DFT results

orthorhombic intermetallic V$_{11}$Mo (#71)
functional: r2SCAN
lattice parameter a: 4.217 angstrom
lattice parameter b: 5.991 angstrom
c-axis length: 12.76 angstrom
ρ$_{calc}$: 6.759 g/cm³
mean nearest-neighbour distance: 2.561 angstrom
shortest V–neighbor distance in the first coordination shell: 2.537 angstrom

SrInAlF6 (P312)
functional: PET-MAD-S 1.6 (machine-learned potential)
lowest optical phonon frequency at Γ (imaginary shown as negative): -35.60 cm-1